Calculated properties

Crystal & Space group & Functional & Density of electronic states at εF [per eV per atom] \\
\hline
Sr2Ag4GeSb3 & P-4m2 & r2SCAN+rVV10 & 0.24 \\
Mg3Pt12Ga & P4/mmm & DFT-r2SCAN & 0.83 \\